GeSe2 (P63mc) (-3% biaxial strain in the (0001) plane) was studied in r2SCAN+rVV10, where its strain perpendicular to the (0001) plane equals 2.179 %.
Within DFT (r2SCAN), magnesium orthosilicate (P-3m1) (ε_biax = +0.5% in the (0001) plane) is found to have a strain perpendicular to the (0001) plane of -0.181 %.
MgCdS2 (R3m) (-1.5% biaxial strain in the (0001) plane) was studied in DFT (r2SCAN), where its strain perpendicular to the (0001) plane equals 1.270 %.
K2BaSrI6 (R3) (ε_biax = -0.5% in the (0001) plane) was studied in DFT (r2SCAN), where its strain perpendicular to the (0001) plane equals 0.701 %.
ScAlN2 (R3m) (ε_biax = +2% in the (0001) plane) was studied in DFT (r2SCAN), where its strain perpendicular to the (0001) plane equals -1.129 %.
Ag5Sn (P-62m) (+2% biaxial strain in the (0001) plane) was studied in DFT (r2SCAN), where its strain perpendicular to the (0001) plane equals -1.646 %.
Within DFT (r2SCAN), GaAlAs2 (P3m1) (+1% biaxial strain in the (0001) plane) is found to have a strain perpendicular to the (0001) plane of -0.376 %.
Cd2Hg2ZnS5 (R3m) (ε_biax = -0.75% in the (0001) plane) was studied in hybrid DFT (HSE06), where its strain perpendicular to the (0001) plane equals 0.598 %.